Simulation summary

* Ir(111), with a quarter layer of O in fcc hollows (2×2), surface Ir atom (bonded to 9 Ir, and to I of the adsorbate; 1.2 Å below the adsorbate-free surface's top heavy atom; one of 5 alike) beside reacted TiI4 (split into I3Ti (on Ir and O) and I (on Ir)), coverage 0.98 per nm²: PBEsol ΔSCF on r²SCAN+rVV10 geometries (remark: its lab check passed, but had no case like this; other products may be lower) Ir 4f7/2 core-level binding energy relative to E$_{F}$ (calibrated against one experimental peak) 60.45 eV, XPS chemical shift of Ir 4f7/2 from the substrate component -0.35 eV